Simulation summary

scalar-relativistic LDA run on isolated neutral Na–Zn atom pair, lowest-lying state found, measured from the free-atom dissociation limit (remark: not checked against measurements) finished: V(r = 2.8 Å) = -0.204 eV
ωB97M-V with measured sublimation enthalpies and rev-vdW-DF2's formation energy of the solid run on reaction Al(CH3)3(g) + CoCl2(g) → CoAl(s) + 1/2 C2H6(g) + 2 CH3Cl(g) (remark: this method missed its lab check) finished: ΔH(298 K) of reaction = -1.69 eV
ωB97M-V without VV10//ωB97X-D3(BJ) run on gaseous Ga(AsH3), name: (arsine)gallium (remark: not checked against measurements) finished: average static electronic dipole polarizability = 14.9 Å^3
r2SCAN-D4//ωB97X-D3(BJ) run on gas-phase dissociative electron attachment e⁻ + AlMe2(OSiMe3) → AlMe2⁻ + OSiMe3 (remark: not checked against measurements) finished: 0 K thermochemical limit for the reaction = 4.88 eV